Calculated properties

K2SeBr6 in #128; r2SCAN+rVV10 shifted to the HSE06 gap; refractive index at long wavelengths: 2.34; electronic permittivity: 5.47; refractive index at 589 nm: 2.63; birefringence at long wavelengths: 0.031; birefringence at 589 nm: 0.054; onset of direct absorption at 1 per μm: 2.83 eV
SrBeTh2N4 in #63; r2SCAN shifted to the HSE06 gap + spin-orbit coupling; refractive index at long wavelengths: 2.49; electronic permittivity: 6.20; refractive index at 589 nm: 2.66; birefringence at long wavelengths: 0.074; birefringence at 589 nm: 0.144; onset of direct absorption at 1 per μm: 2.57 eV
AgCuBrCl2 in #2; r2SCAN+rVV10 shifted to the HSE06 gap; refractive index at long wavelengths: 2.27; electronic permittivity: 5.17; refractive index at 589 nm: 3.31; birefringence at long wavelengths: 0.625; birefringence at 589 nm: 2.147; onset of direct absorption at 1 per μm: 2.04 eV
Rb2ZrTeS2 in #63; r2SCAN+rVV10 shifted to the HSE06 gap; refractive index at long wavelengths: 2.26; electronic permittivity: 5.11; refractive index at 589 nm: 2.51; birefringence at long wavelengths: 0.193; birefringence at 589 nm: 0.317; onset of direct absorption at 1 per μm: 2.48 eV
Na2UMo2O10 in P212121; r2SCAN shifted to the HSE06 gap; refractive index at long wavelengths: 1.85; electronic permittivity: 3.42; refractive index at 589 nm: 1.89; birefringence at long wavelengths: 0.008; birefringence at 589 nm: 0.025; Abbe number: 27
GeAsP in P1; r2SCAN+rVV10 shifted to the HSE06 gap; refractive index at long wavelengths: 3.90; electronic permittivity: 15.2; refractive index at 589 nm: 4.62; birefringence at long wavelengths: 0.249; birefringence at 589 nm: 0.637; onset of direct absorption at 1 per μm: 1.14 eV
PbGa2Br4 in #65; r2SCAN shifted to the HSE06 gap + spin-orbit coupling; refractive index at long wavelengths: 2.37; electronic permittivity: 5.60; refractive index at 589 nm: 2.63; birefringence at long wavelengths: 0.053; birefringence at 589 nm: 0.057; onset of direct absorption at 1 per μm: 2.05 eV
Na6FeS4 in #186; r2SCAN shifted to the HSE06 gap; refractive index at long wavelengths: 1.87; electronic permittivity: 3.50; refractive index at 589 nm: 1.94; birefringence at long wavelengths: 0.026; birefringence at 589 nm: 0.052; onset of direct absorption at 1 per μm: 2.45 eV
Rb2PaI6 in Fm-3m; r2SCAN+rVV10 shifted to the HSE06 gap; refractive index at long wavelengths: 1.86; electronic permittivity: 3.45; refractive index at 589 nm: 1.90; Abbe number: 27; onset of direct absorption at 1 per μm: 4.19 eV; calculated onset above band gap: 0.98 eV
CsRbVSe3 in C2/m; r2SCAN+rVV10 shifted to the HSE06 gap; refractive index at long wavelengths: 2.11; electronic permittivity: 4.46; refractive index at 589 nm: 2.27; birefringence at long wavelengths: 0.272; birefringence at 589 nm: 0.400; onset of direct absorption at 1 per μm: 2.41 eV
Rb2TeI4 in #139; r2SCAN+rVV10 shifted to the HSE06 gap; refractive index at long wavelengths: 2.17; electronic permittivity: 4.69; refractive index at 589 nm: 2.38; birefringence at long wavelengths: 0.601; birefringence at 589 nm: 0.828; onset of direct absorption at 1 per μm: 2.94 eV
C4H8GeO8 in #14; r2SCAN+rVV10 shifted to the HSE06 gap; refractive index at long wavelengths: 1.61; electronic permittivity: 2.58; refractive index at 589 nm: 1.62; birefringence at long wavelengths: 0.078; birefringence at 589 nm: 0.081; Abbe number: 67
Cs5SbS4Br2 in #38; r2SCAN+rVV10 shifted to the HSE06 gap; refractive index at long wavelengths: 1.79; electronic permittivity: 3.21; refractive index at 589 nm: 1.84; birefringence at long wavelengths: 0.021; birefringence at 589 nm: 0.023; Abbe number: 21
NiAsO2 in #1; r2SCAN+U shifted to the HSE06 gap; refractive index at long wavelengths: 2.46; electronic permittivity: 6.04; refractive index at 589 nm: 3.33; birefringence at long wavelengths: 0.569; birefringence at 589 nm: 2.136; onset of direct absorption at 1 per μm: 2.17 eV
Ba2SiPo2S2 in #11; r2SCAN shifted to the HSE06 gap + spin-orbit coupling; refractive index at long wavelengths: 2.62; electronic permittivity: 6.87; refractive index at 589 nm: 3.05; birefringence at long wavelengths: 0.329; birefringence at 589 nm: 0.724; onset of direct absorption at 1 per μm: 1.56 eV
Cu2HfTe3 in C2/m; r2SCAN shifted to the HSE06 gap; refractive index at long wavelengths: 3.59; electronic permittivity: 12.9; refractive index at 589 nm: 4.00; birefringence at long wavelengths: 0.406; birefringence at 589 nm: 0.826; onset of direct absorption at 1 per μm: 0.79 eV